Calculated properties

formula & symmetry & case & method & remark & result & expt. \\
\hline
TaNiSi & F-43m & - & GGA-PBEsol & without LO-TO splitting & highest-frequency Γ mode without LO–TO splitting 310 cm-1 & - \\
ScAl3N4 & Pm-3m & at 12 GPa & PW91 & - & lowest optical phonon frequency at Γ (imaginary shown as negative) 261.8 cm-1; direction-averaged optical dielectric constant 6.444; static refractive index n(0) averaged over directions 2.538; signed birefringence (nε − nω) 0.000 & - \\
Sc2V & P-6m2 & - & PW91 & - & N(E) within ~0.2 eV of EF 1.071 states/eV per atom; mean Fermi velocity ⟨vF⟩ 2.686 10⁵ m/s; spin polarization near EF -44.48 %; maximum spin magnetic moment on a single atom 1.685 μ_B & - \\
delafossite AgLuO2 & R-3m & - & r²SCAN & - & calculated E_gap 2.49 eV & - \\
Fe3InO6 & R3 & on the lattice of Fe3GaO6 & r2SCAN+rVV10 & - & maximum spin magnetic moment on a single atom 4.017 μ_B & - \\
ordered CdS0.4Se0.4Te0.2 & R-3m & - & GGA-PBEsol & - & formation energy from the elements -0.44 eV atom⁻¹ & - \\
AsAuCa2 & Fm-3m & +1.5% equibiaxial strain in (110) & GGA-PBE & without LO-TO splitting & highest-frequency Γ mode without LO–TO splitting 190 cm-1 & - \\
CN3Ti4 & Cmmm & +1.6% equibiaxial strain in (010) & GGA-PBEsol & - & a-axis lattice constant 6.080 Å; b 8.405 Å; c 3.034 Å; volumetric mass density 5.258 g/cm³; average nearest-neighbour interatomic distance 2.099 Å; shortest bond length from C to its first coordination sphere 2.092 Å & - \\
CoFe2NiPd2 & Amm2 & [010] axis strained by +3%, remaining dimensions unchanged & EAM (force field) & - & energy relative to the unstrained structure 6.984 meV per atom; uniaxial tensile stress (negative in compression) 5.790 GPa & - \\
MoP & P63/mmc & - & SevenNet-l3i5 (machine-learned potential) & - & lowest optical phonon frequency at Γ (imaginary shown as negative) 109.5 cm-1 & - \\
Zr2HfNb2N5 & R3m & - & GGA-PBEsol & - & formation energy from the elements -1.68 eV atom⁻¹ & - \\
cubic BaFeO3 & - & +1% equibiaxial strain in (001) & GGA-PBEsol & - & volumetric mass density 6.720 g/cm³; average nearest-neighbour interatomic distance 2.109 Å; shortest bond length from Fe to its first coordination sphere 1.930 Å; distance from Fe to its farthest first-shell neighbor 1.965 Å; εzz (z normal to the (001) plane) -0.793 % & unstrained BaFeO3 (perovskite type): density 6.303 g/cm³ (X-ray cell volume) \\
AlInO3 & P63/mmc & +1% equibiaxial strain in (10-10) & DFT-LDA & doubtful & mh* (harmonic average over directions) 1.467 m0 & - \\
ordered Mg0.25Hg0.75S0.75Se0.25 & Pm & - & GGA-PBE & - & shortest bond length from Hg to its first coordination sphere 2.582 Å; distance from Hg to its farthest first-shell neighbor 2.677 Å & - \\
Ti3VO8 & Cm & +2% biaxial strain in the (001) plane & PET-OMat-S (machine-learned potential) & - & average volume per atom 12.5 Å³/atom & - \\
CdO3Sn & Pca21 & - & PBE+D3(BJ) & doubtful: it includes the strain energy of another functional's geometry & formation energy from the elements -1.41 eV atom⁻¹ & - \\